Computed values

compound, space group, theory, density of states within about 0.4 eV of the Fermi level [states/eV per atom]
WSnMo2S8, P-6m2, DFT (LDA), 0.100
Ti₃NbCo₁₂, "Cmmm, orthorhombic", DFT (LDA), 1.302